{"formula": "C₂₉H₄", "sg": "No. 2", "case": "carriers: holes", "xc": "HSE06 with spin-orbit coupling where it matters, averaged at 300 K", "HSE06 mean hole effective mass mh* [m_0]": 0.16}
{"formula": "Sn₂TlBr₅", "sg": "No. 140", "case": "carriers: holes", "xc": "HSE06 with spin-orbit coupling where it matters, averaged at 300 K", "HSE06 mean hole effective mass mh* [m_0]": 2.04}
{"formula": "Zn₂CdMgTe₄", "sg": "No. 160", "case": "carriers: both", "xc": "HSE06 with spin-orbit coupling where it matters, averaged at 300 K, over all directions", "HSE06 mean hole effective mass mh* [m_0]": 0.42}
{"formula": "Cd2Zn3InGa4As5S5", "sg": "Pmm2", "case": "carriers: holes", "xc": "HSE06 with spin-orbit coupling where it matters, averaged at 300 K, over all directions", "HSE06 mean hole effective mass mh* [m_0]": 0.24}
{"formula": "Ge3SiS8", "sg": "I-4", "xc": "HSE06 with spin-orbit coupling where it matters, averaged at 300 K, over all directions", "HSE06 mean hole effective mass mh* [m_0]": 3.11}
{"formula": "NiCuO₂", "sg": "No. 65", "case": "carriers: holes", "xc": "HSE06 with spin-orbit coupling where it matters, averaged at 300 K", "remark": "without spin-orbit coupling", "HSE06 mean hole effective mass mh* [m_0]": 0.88}
{"formula": "Cd4OS3", "sg": "Pmn21", "xc": "HSE06 with spin-orbit coupling where it matters, averaged at 300 K, over all directions", "HSE06 mean hole effective mass mh* [m_0]": 1.15}
{"formula": "Cs4AgPO4", "sg": "P21/c", "case": "carriers: holes", "xc": "HSE06 with spin-orbit coupling where it matters, averaged at 300 K, over all directions", "HSE06 mean hole effective mass mh* [m_0]": 3.21}
{"formula": "GeSi2As3", "sg": "C2/m", "xc": "HSE06 with spin-orbit coupling where it matters, averaged at 300 K, over all directions", "HSE06 mean hole effective mass mh* [m_0]": 0.53}
{"formula": "CuZn3InS5", "sg": "P1", "xc": "HSE06 with spin-orbit coupling where it matters, averaged at 300 K, over all directions", "HSE06 mean hole effective mass mh* [m_0]": 1.29}
{"formula": "In₂BaP₂", "sg": "No. 194", "case": "carriers: holes", "xc": "HSE06 with spin-orbit coupling where it matters, averaged at 300 K, over all directions", "HSE06 mean hole effective mass mh* [m_0]": 0.17}
{"formula": "alpha-GaGeTe", "case": "carriers: both", "xc": "HSE06 with spin-orbit coupling where it matters, averaged at 300 K, over all directions", "HSE06 mean hole effective mass mh* [m_0]": 0.22}
{"formula": "K₂CsP", "sg": "No. 164", "xc": "HSE06 with spin-orbit coupling where it matters, averaged at 300 K", "HSE06 mean hole effective mass mh* [m_0]": 4.11}
{"formula": "Ag2S3", "sg": "Fdd2", "xc": "HSE06 with spin-orbit coupling where it matters, averaged at 300 K, over all directions", "HSE06 mean hole effective mass mh* [m_0]": 0.59}
{"formula": "InSiAsSe", "sg": "No. 160", "xc": "HSE06 with spin-orbit coupling where it matters, averaged at 300 K, over all directions", "HSE06 mean hole effective mass mh* [m_0]": 0.34}
{"formula": "Li6Ca2SnS6", "sg": "R-3", "xc": "HSE06 with spin-orbit coupling where it matters, averaged at 300 K, over all directions", "HSE06 mean hole effective mass mh* [m_0]": 3.03}